DFT results

Q: What does TASK give for a Si vacancy with added H near the interface of SiO2 on the polar faces of 4H-SiC (0.7 Å into the 4H-SiC from interface 1, the Si face, (0001), of 4H-SiC against SiO2) (remark: one site in one model; a metastable level in HSE06; the passivant doesn't stay bonded at the defect; the defect moves or rebonds away from this site; includes a wider rearrangement of the stack; its depth differs with its charge; the same calculation in HSE06 missed its lab check)?
A: The trap energy E_T − E_V for the +3/+2 transition, with E_V of 4H-SiC is 0.87 eV.